## HgZn₂AsI₃ in #6
LDA results
remark: doubtful: it includes the strain energy of another functional's geometry
formation energy from the elements: -0.51 eV per atom

## vanadium carbide (V₄C₃) in #12
PBEsol results
calculated energy gap: 0.00 eV

## Cr3Bi2 in R-3m
PET-OMat-S (machine-learned potential) results
Voigt–Reuss–Hill shear modulus: 28.28 GPa
Hill Young's modulus EH: 74.45 GPa
stiffness matrix element C11: 98.11 GPa
stiffness matrix element C12: 48.99 GPa
stiffness matrix element C13: 48.51 GPa
stiffness matrix element C33: 122.6 GPa

## Al₆GaBN₈ in #115
r2SCAN results
remark: doubtful
mh* (harmonic average over directions): 0.655 m0

## ScYLi₂Se₂S₂ in #10
r2SCAN+D3(BJ)-ATM results
mean atomic volume: 20.2 Å³ per atom

## Sr2NiCuSb2 in P-6m2, +1.2% biaxial strain in the (0001) plane
r2SCAN results
remark: without LO-TO splitting
highest phonon wavenumber at q = 0 (without LO–TO splitting): 192 cm⁻¹

## rubidium nitride (RbN₃) in #123
LDA results
mean atomic volume: 17.4 Å³ per atom

## Ta5Pt in C2/m
r2SCAN+SOC results
mean atomic volume: 17.4 Å³ per atom

## potassium niobium oxide (KNbO₂) in #160
LDA (VWN) results
calculated energy gap: 1.33 eV

## InAl3As2Sb2 in R3m
AM05 results
mh* (harmonic average over directions): 0.140 m0
Voigt–Reuss–Hill shear modulus: 30.50 GPa
Hill Young's modulus EH: 77.39 GPa
stiffness matrix element C11: 101.5 GPa
stiffness matrix element C12: 35.00 GPa

## scandium zinc bismuth oxide (ScZn₂BiO₆) in #146
LDA results
mh* (harmonic average over directions): 2.845 m0

## magnesium telluride (MgTe) in #166
rev-vdW-DF2 results
min. optical phonon freq. at Γ (imag. as negative): 59.98 cm⁻¹
κl,avg (300 K): 5.428 W/(m·K)
phonon thermal conductivity perpendicular to the c-axis at 300 K: 7.446 W/(m·K)
c-axis lattice thermal conductivity at 300 K: 1.391 W/(m·K)
direction-averaged lattice contribution to the thermal conductivity at 300 K with every element isotopically pure: 5.566 W/(m·K)

## intermetallic Co₄GaSn₃ in #47
r2SCAN+rVV10 results
mean atomic volume: 14.2 Å³ per atom

## Mn in #166, biaxial ε∥ = +2%, (0001) plane
MEAM (force field) results
strain energy: 6.400 meV atom⁻¹
average in-plane stress (tensile positive): 3.916 GPa

## intermetallic LiNbOsSn in #216
LDA results
VRH Poisson's ratio: 0.312
aggregate compressional wave velocity VP: 5.232 km/s
transverse acoustic velocity vT in polycrystalline form: 2.735 km/s
Debye temperature from elastic wave velocities: 365.8 K

## Ca3PbO5 in P-43m
DD-RSH-CAM results
calculated energy gap: 2.07 eV